Calculated properties

crystal; system; theory; remark; BE of occupied level 1 (levels counted from the highest, degeneracies grouped) [eV]; BE of occupied level 2 (levels counted from the highest, degeneracies grouped) [eV]; BE of occupied level 3 (levels counted from the highest, degeneracies grouped) [eV]; BE of occupied level 4 (levels counted from the highest, degeneracies grouped) [eV]; BE of occupied level 5 (levels counted from the highest, degeneracies grouped) [eV]; BE of occupied level 6 (levels counted from the highest, degeneracies grouped) [eV]
gaseous Rh(Me-amd)(cod); name: (1,5-cyclooctadiene)(N,N'-dimethylacetamidinato)rhodium; G0W0@ωB97X-D3(BJ)//ωB97X-D3(BJ); not checked against measurements; 7.0; 7.2; 7.8; 7.8; 8.6; 9.1
gaseous GaMe(CF3); name: methyl(trifluoromethyl)gallium; G0W0@ωB97X-D3(BJ)//ωB97X-D3(BJ); not checked against measurements; 8.3; 10.5; 11.0; 13.5; 14.2; 14.6
gaseous As(OH); name: hydroxoarsenic; G0W0@ωB97X-D3(BJ)//ωB97X-D3(BJ); not checked against measurements; 8.6; 9.1; 12.4; 12.4; 13.3; 15.3
gaseous TiMeF3; name: trifluoro(methyl)titanium; G0W0@ωB97X-D3(BJ)//ωB97X-D3(BJ); not checked against measurements; 11.3; 14.7; 15.0; 15.4; 15.5; 15.9
gaseous Rh(iPr-amd)(CO)2; name: dicarbonyl(N,N'-diisopropylacetamidinato)rhodium; G0W0@ωB97X-D3(BJ)//ωB97X-D3(BJ); not checked against measurements; 7.5; 7.8; 8.6; 9.3; 9.9; 10.1
gaseous PbCl3; name: lead trichloride; G0W0@ωB97X-D3(BJ)//ωB97X-D3(BJ); not checked against measurements; 10.2; 11.9; 12.2; 12.4; 12.7; 12.9
gaseous GeF(NH2)3; name: triaminofluorogermane; G0W0@ωB97X-D3(BJ)//ωB97X-D3(BJ); -; 10.5; 13.6; 14.7; 15.1; 17.0; 18.6
gaseous HfF2(NMe2); name: (dimethylamido)difluorohafnium; G0W0@ωB97X-D3(BJ)//ωB97X-D3(BJ); not checked against measurements; 7.0; 9.2; 11.9; 13.6; 14.3; 14.4